the gas-phase protolysis TaHCp2(OH)2 + H2O → TaCp2(OH)3 + H2 was studied in ωB97M-V//ωB97X-D3(BJ) (remark: this method missed its lab check on transition metals' reaction enthalpies), where its reaction enthalpy at 298 K equals -51.7 kJ/mol, its Gibbs energy of reaction at 100 °C and 1 bar equals -46.7 kJ/mol, its Gibbs energy of reaction at 200 °C and 1 bar equals -45.9 kJ/mol, its Gibbs energy of reaction at 300 °C and 1 bar equals -45.4 kJ/mol and its Gibbs energy of reaction at 400 °C and 1 bar equals -45.4 kJ/mol.
the gas-phase protolysis Pt(MeCp)(CH3)3 + CH3C(O)OH → Pt(CH3C(O)O)(MeCp)(CH3)2 + CH4 was studied in r²SCAN-D4//ωB97X-D3(BJ) (remark: the same calculation in ωB97M-V missed its lab check on transition metals' reaction enthalpies), where its reaction enthalpy at 298 K equals -31.9 kJ/mol.
Within ωB97M-V//ωB97X-D3(BJ), the gas-phase abstraction Cu(P(CH3)3)(acac) + O → Cu(CH3C(O)CHC(CH2)O)(P(CH3)3) + OH (acac: acetylacetonate) (remark: this method missed its lab check on transition metals' reaction enthalpies) is found to have a reaction enthalpy at 298 K of -33.5 kJ/mol, a Gibbs energy of reaction at 100 °C and 1 bar of -43.0 kJ/mol, a Gibbs energy of reaction at 200 °C and 1 bar of -46.0 kJ/mol, a Gibbs energy of reaction at 300 °C and 1 bar of -49.2 kJ/mol and a Gibbs energy of reaction at 400 °C and 1 bar of -52.4 kJ/mol.
the gas-phase reaction SnCl2 + (CH3)2NNH2 → Sn(CH3N(CH3)NH)Cl + HCl was studied in CCSD(T)//ωB97X-D3(BJ), where its reaction enthalpy at 298 K equals 60.4 kJ/mol.
the gas-phase conversion of Hf(CH$_{3}$O)$_{4}$ to Hf(NH$_{2}$NH)(CH$_{3}$O)$_{3}$ via protonolysis by N$_{2}$H$_{4}$ with release of CH$_{3}$OH was studied in r²SCAN-D4//ωB97X-D3(BJ) (remark: the same calculation in ωB97M-V missed its lab check on transition metals' reaction enthalpies), where its reaction enthalpy at 298 K equals 41.2 kJ/mol.
the gas-phase abstraction Ru(p-cymene)(1,3-cyclohexadiene) + CH$_{3}$ → Ru(cyclo[C(CH(CH$_{2}$)(CH$_{3}$))CHCHC(CH$_{3}$)CHCH])(1,3-cyclohexadiene) + CH$_{4}$ (chd: 1,3-cyclohexadiene, cymene: p-cymene) was studied in PBE0-D3(BJ)//ωB97X-D3(BJ) (remark: the same calculation in ωB97M-V missed its lab check on transition metals' reaction enthalpies), where its reaction enthalpy at 298 K equals -18.1 kJ/mol.
Within ωB97M-V//ωB97X-D3(BJ), the gas-phase conversion of GeCl$_{4}$ to GeCl$_{3}$SCH$_{3}$ via protonolysis by CH$_{3}$SH with release of HCl is found to have a reaction enthalpy at 298 K of 7.3 kJ/mol, a Gibbs energy of reaction at 100 °C and 1 bar of 9.0 kJ/mol, a Gibbs energy of reaction at 200 °C and 1 bar of 9.8 kJ/mol, a Gibbs energy of reaction at 300 °C and 1 bar of 10.5 kJ/mol and a Gibbs energy of reaction at 400 °C and 1 bar of 11.2 kJ/mol.
Within ωB97M-V//ωB97X-D3(BJ), the gas-phase abstraction NbH3Cp2 + NH2 → NbH2Cp2 + NH3 (remark: this method missed its lab check on transition metals' reaction enthalpies) is found to have a reaction enthalpy at 298 K of -198.3 kJ/mol, a Gibbs energy of reaction at 100 °C and 1 bar of -200.7 kJ/mol, a Gibbs energy of reaction at 200 °C and 1 bar of -201.0 kJ/mol, a Gibbs energy of reaction at 300 °C and 1 bar of -201.3 kJ/mol and a Gibbs energy of reaction at 400 °C and 1 bar of -201.5 kJ/mol.
the gas-phase protolysis TaH3Cp2 + HCOOH → TaH2(HCOO)Cp2 + H2 was studied in r²SCAN-D4//ωB97X-D3(BJ) (remark: the same calculation in ωB97M-V missed its lab check on transition metals' reaction enthalpies), where its reaction enthalpy at 298 K equals -59.1 kJ/mol.
Within CCSD(T)//ωB97X-D3(BJ), CoCl$_{2}$ + Si$_{2}$H$_{6}$ → Co(SiH$_{3}$)$_{2}$Cl$_{2}$ (gas phase, oxidative addition) (remark: the same calculation in ωB97M-V missed its lab check on transition metals' reaction enthalpies; a large T1 diagnostic; a species has a lower, rearranged form; the bond is only partly broken in the product; a species is a high-lying doublet, not what would really form) is found to have a reaction enthalpy at 298 K of 56.0 kJ/mol.
Within r²SCAN-D4//ωB97X-D3(BJ), the gas-phase ligand exchange PtH(CH3)2Cp + AlH3 → PtH2(CH3)Cp + AlH2(CH3) (remark: not checked against measurements) is found to have a reaction enthalpy at 298 K of -66.6 kJ/mol.
the gas-phase conversion of Ta(NH$_{2}$)$_{3}$Cl$_{2}$ to Ta(NH$_{2}$)$_{4}$Cl via protonolysis by NH$_{3}$ with release of HCl was studied in PBE0-D3(BJ)//ωB97X-D3(BJ) (remark: the same calculation in ωB97M-V missed its lab check on transition metals' reaction enthalpies), where its reaction enthalpy at 298 K equals 72.2 kJ/mol.
the gas-phase conversion of WHBr$_{4}$ to WH$_{2}$Br$_{3}$ via protonolysis by H$_{2}$ with release of HBr was studied in ωB97M-V//ωB97X-D3(BJ) (remark: this method missed its lab check on transition metals' reaction enthalpies; strong spin-orbit coupling is left out), where its reaction enthalpy at 298 K equals 62.4 kJ/mol, its Gibbs energy of reaction at 100 °C and 1 bar equals 46.2 kJ/mol, its Gibbs energy of reaction at 200 °C and 1 bar equals 41.7 kJ/mol, its Gibbs energy of reaction at 300 °C and 1 bar equals 37.2 kJ/mol and its Gibbs energy of reaction at 400 °C and 1 bar equals 32.8 kJ/mol.
the gas-phase ligand exchange Sc(Me-amd)Cp2 + AlH3 → ScH(Me-amd)Cp + AlH2Cp (Me-amd: N,N'-dimethylacetamidinate) was studied in ωB97M-V//ωB97X-D3(BJ) (remark: not checked against measurements), where its reaction enthalpy at 298 K equals 109.5 kJ/mol, its Gibbs energy of reaction at 100 °C and 1 bar equals 96.4 kJ/mol, its Gibbs energy of reaction at 200 °C and 1 bar equals 92.5 kJ/mol, its Gibbs energy of reaction at 300 °C and 1 bar equals 88.5 kJ/mol and its Gibbs energy of reaction at 400 °C and 1 bar equals 84.4 kJ/mol.
Pt(CH$_{3}$)$_{2}$(CO)$_{2}$ + SiH$_{2}$Cl$_{2}$ → PtH(SiHCl$_{2}$)(CH$_{3}$)$_{2}$(CO)$_{2}$ (gas phase, oxidative addition) was studied in r²SCAN-D4//ωB97X-D3(BJ) (remark: the same calculation in ωB97M-V missed its lab check on transition metals' reaction enthalpies), where its reaction enthalpy at 298 K equals 11.5 kJ/mol.
the ligand-exchange pathway from MoOCl$_{4}$ + In(CH$_{3}$)$_{3}$ to MoO(CH$_{3}$)Cl$_{3}$ + In(CH$_{3}$)$_{2}$Cl in the gas phase was studied in ωB97M-V//ωB97X-D3(BJ) (remark: not checked against measurements), where its reaction enthalpy at 298 K equals -82.8 kJ/mol, its Gibbs energy of reaction at 100 °C and 1 bar equals -83.1 kJ/mol, its Gibbs energy of reaction at 200 °C and 1 bar equals -83.5 kJ/mol, its Gibbs energy of reaction at 300 °C and 1 bar equals -84.0 kJ/mol and its Gibbs energy of reaction at 400 °C and 1 bar equals -84.5 kJ/mol.